{"formula": "initially bare Nb(110), after adsorbing 6.5 H per nm²", "case": "0.92 nm² cell", "xc": "r2SCAN+rVV10", "remark": "from a provisional projection", "bond-averaged H-Nb ICOHP for added H atoms with Nb coordination number 3 [eV]": -1.67, "mean H-Nb bond order (ICOBI) for added H bonded to 3 Nb": 0.25}